Within PET-OMat-S (machine-learned potential), cubic cesium lead bromide (space group Pm-3m, #221) is found to have a formation energy per atom of -1.44 eV/atom.

orthorhombic Y4AlInN6 (space group Pmmm, #47) (1/1 superlattice) was studied in DFT-LDA (remark: doubtful: it includes the strain energy of another functional's geometry), where its formation energy per atom equals -1.49 eV/atom.

Within SevenNet-l3i5 (machine-learned potential), MgZnO2 (space group P-4m2) is found to have a formation energy per atom of -2.02 eV/atom.

SnSi2CGe2 (space group Imm2) was studied in GGA-PBE, where its formation energy per atom equals 0.38 eV/atom.